DFT results

Compound	System	Method	Remark	Segregation energy from its most stable site in bulk Mo (negative if bound) [eV]
interstitial C impurity at the (1 -4 0)/(-10 -2 7) asymmetric Σ51 boundary, 48.9°, in bcc Mo	ML-potential energy ranking 117 of 123 (1 = lowest energy), solute loading 0.81 atoms per nm²	DFT-r2SCAN	not checked against measurements	-0.07